Simulation summary

adsorbate-free W (110) facet, surface W atom (bonded to H and 10 W, and to Si of the adsorbate; level with the adsorbate-free surface's top heavy atom; one of 2 alike) beside the adsorbed product of the step SiH2* → SiH* + H* (earlier: SiH4 dissociates at its bond to H, then the fragment gives H to the face), surface concentration Γ = 0.88 nm⁻² / r2SCAN+rVV10 (remark: the product may have lower forms) / bond length W-H 1.98 Å / shortest bond length W-W 2.69 Å / longest bond length W-W 3.32 Å / bond length W-Si (to the adsorbate) 2.46 Å